DFT results

A Si atom (bonded to 4 O at 1.57 to 1.74 Å; 2.3 Å from the defect's centre; 2.3 Å into the amorphous SiO2 from the interface) at interstitial H (charge +1; 1.2 Å into the amorphous SiO2 from the interface) in a stack of Si(110)–SiO2 interface was studied in r2SCAN ΔSCF on HSE06 geometries (remark: atoms' shifts narrowly missed their lab check; one small model of the interface; the frozen core made Si's shifts 12% too large in test molecules), where its ΔBE (Si 2p, same atom, with defect minus without) equals 1.37 eV.